First-principles data

With r2SCAN, of the electrons alone, at long wavelengths, we obtain for ZrURb2O6 in P4mm a refractive index of 2.178 and a birefringence of 0.046.